Calculated properties

YAg4In [F-43m]; PET-OMat-S (machine-learned potential); shear modulus (Hill average) 30.04 GPa; Young's modulus (Hill average) 79.86 GPa; elastic constant C11 105.5 GPa; elastic constant C12 64.22 GPa; elastic constant C44 38.67 GPa
K2Ag2SeTe [P4mm], +2.4% uniaxial strain along [001], other dimensions held; DFT-PBEsol; lowest optical phonon at the zone centre (negative if imaginary) 18.15 cm⁻¹
SnSe2, atomically thin sheet; SevenNet-0 (machine-learned potential); formation energy -0.38 eV per atom
CrO3 [Ama2], -0.8% biaxial strain in the (010) plane; DFT (LDA); energy relative to the unstrained cell 0.345 meV/atom; mean in-plane stress, positive in tension -0.544 GPa